## RuCp2 adsorbed on β-Si3N4(0001) with 6.0 Si-H and 6.0 NH per nm², coverage 0.67 × 10¹⁴ cm⁻², molecular state
r2SCAN+rVV10 results
min. nonbonded d(H···H), adsorbate-surface: 2.01 Å
largest change in ruthenium-carbon bond length on adsorption: 0.015 Å